CaZnIn₂N₂ [Imma] by PET-OMAD-S (machine-learned potential) (remark: doubtful: the cell and its end members may not have kept one structure) -> enthalpy of mixing ΔH_mix from the P4/nmm end members CaInN and ZnInN 94.19 meV/atom